Simulation summary

lead tin telluride Pb<sub>3</sub>SnTe<sub>4</sub> (C2/m); SevenNet-0 (machine-learned potential); bulk modulus: 39 GPa
Mg4PdPtCu6 (R-3m), 1 + 1 superlattice; EAM (force field) (remark: doubtful: it relaxed to a cell whose proportions differ from the given one's by over 8%); bulk modulus: 105 GPa
intermetallic MoW (P4/nmm), 4/4 superlattice; DFT-PBEsol; bulk modulus: 302 GPa
strontium nickel ruthenium silicide SrNiRuSi<sub>2</sub> (I-4m2); SevenNet-0 (machine-learned potential); bulk modulus: 83 GPa
tantalum gallium carbide Ta<sub>2</sub>GaC (R3m); PET-MAD-S 1.6 (machine-learned potential); bulk modulus: 170 GPa
Fe3CuBi4Te4 (Pm); SevenNet-0 (machine-learned potential) (remark: not the ground state; doubtful: it relaxed to a cell whose proportions differ from the given one's by over 8%); bulk modulus: 24 GPa
SnPbBiSbO<sub>4</sub>Cl<sub>2</sub> (Cm), 2/2 superlattice; MACE-MPA-0 (machine-learned potential); bulk modulus: 41 GPa
intermetallic Ag<sub>4</sub>PtAu (P-3m1), 1/1 superlattice; PET-MAD-S 1.6 (machine-learned potential); bulk modulus: 116 GPa
Ti4Ni3Pt3 (Amm2), 1 + 1 superlattice; EAM (force field); bulk modulus: 158 GPa
vanadium cobalt nickel silicide VCoNiSi<sub>3</sub> (R3m); SevenNet-l3i5 (machine-learned potential); bulk modulus: 204 GPa
nickel bismuth antimonide Ni<sub>2</sub>BiSb (Amm2); PET-OMat-S (machine-learned potential); bulk modulus: 93 GPa
LaScPd<sub>2</sub>InGa (P2/m), 1/1 superlattice; PET-OMAD-S (machine-learned potential); bulk modulus: 84 GPa